First-principles data

Formula  Space group  System  Method  Remark  IP [eV]
HgZnSe2  Cm  (010) surface, 6.2 Å film  DFT-r2SCAN  -  5.7
CaPS3  R-3, No. 148  isolated sheet, 1 layer  DFT (LDA)  -  7.0
Ge2S3Se5Sn2  Pm, No. 6  isolated sheet, 2 layers  MVS  doubtful  6.8
I6Pb5S2  C2/m, No. 12  isolated sheet, 2 layers  r2SCAN+rVV10  -  6.1
CaCdHP (11-20)  P63mc, No. 186  4.2 Å film  DFT-PBEsol  -  4.8
Ge3Pt6Si (010)  Amm2, No. 38  3.5 Å film  DFT-HSE06  -  5.1
zinc tantalum oxide (ZnTa2O6)  Imm2, No. 44  (100) surface, 5.6 Å film  HISS  -  8.5
CdZn2STe2  Imm2  (010) surface, 12.8 Å film  DFT-PBEsol  -  5.1
C3NH5Br  -  isolated sheet  PBEsol+D3(BJ)  -  6.7
diamond cubic Si (311)  Fd-3m, No. 227  9.8 Å film, hydrogen-capped  DFT-r2SCAN  -  5.1
copper tungsten oxide (CuWO4)  P21/c, No. 14  (001) surface, 7.9 Å film  DFT-HSE06  not the ground state  8.1
lanthanum nickel antimonide (LaNiSb)  P63/mmc, No. 194  (11-20) surface, 6.5 Å film  r2SCAN+rVV10  -  3.7
silver sulfide (Ag2S)  P212121, No. 19  (100) surface, 8.8 Å film  DFT-HSE06  -  6.0
OS2Y2 (001)  P21/c, No. 14  6.7 Å film  DFT-PBEsol  -  6.0
BrMgSbSe2  -  thin (110)-oriented layer, about 11 Å thick (on the ordered crystal's own axes), with I for the outermost Br  DFT-PBEsol  -  5.8
Ag2SnTe3  Fdd2  (010) surface, 13.5 Å film  PBEsol+D3(BJ)  -  4.9
CaIrO3-type GeMgO3 (110)  -  10.8 Å film  DFT-HSE06  -  7.2
gallium aluminum antimonide (GaAlSb2)  I-42d, No. 122  (110) surface, 13.0 Å film  DFT-r2SCAN  -  4.9
Ga4NP2As  Cm  (010) surface, 5.6 Å film  DFT-r2SCAN  -  5.5
MgHgZn2S4  R3m  (11-20) surface, 3.9 Å film  DFT-r2SCAN  -  6.4
strontium osmium hydride (Sr2OsH6)  Fm-3m, No. 225  (110) surface, 10.7 Å film  AM05  -  3.4
sodium gallium oxide (NaGaO2)  -  thin (010)-oriented layer, about 7 Å thick, with Ag for the outermost Na  DFT-r2SCAN  -  5.9
barium copper bismuth telluride (BaCuBiTe3)  P21/m, No. 11  (010) surface, 13.2 Å film  DFT-r2SCAN  -  4.4
cadmium zinc selenide (CdZn2Se3)  Cc, No. 9  (010) surface, 12.3 Å film  DFT-r2SCAN  -  5.9